Simulation summary

Crystal; Case; Theory; Remark; Result
amorphous indium-gallium oxide (2:1 In:Ga); "H that isn't a hydroxyl's at an O vacancy holding one H (charge 0; with one electron trapped on metals)"; HSE06 on r²SCAN geometries; "not checked against measurements; a learned potential made the glass; such forms are almost never the stable ones; most sites may ionize in a larger cell; some sites aren't minima in HSE06; some sites have a separate and much higher structure than the next lower charge's"; "average isotropic ¹H hyperfine coupling constant over 6 sites 46 MHz; lowest ¹H A_iso among 6 sites 19 MHz; isotropic ¹H HFCC (max. of 6 sites) 101 MHz; ¹H isotropic hyperfine coupling (A_iso) scatter (1σ, N = 6 sites) 34 MHz"
amorphous In-Ga-Zn oxide (In:Ga:Zn = 1:1:2); "H atom (neighbours Ga at 1.66 Å (which has 4 O), In at 2.17 Å (4 O); nearest O at 2.38 and 2.51 Å) at an O vacancy with one H 2.2 Å away (charge 0; as H on metal; the missing O was bonded to 2 Ga and 1 Zn; the metals nearest to the vacant site are Ga at 1.9 Å, Zn at 2.5 Å, Ga at 2.7 Å, Zn at 3.1 Å and Zn at 3.2 Å)"; LAK on r²SCAN geometries; "not checked against measurements; a learned potential made the glass; this form is never the stable one in HSE06"; "¹H isotropic hyperfine coupling constant 18.2 MHz; ¹H A-tensor principal value (smallest by absolute value) 16.3 MHz; ¹H HFCC (intermediate-magnitude principal component) 16.5 MHz; principal hyperfine parameter Aii of ¹H (largest in magnitude) 21.6 MHz"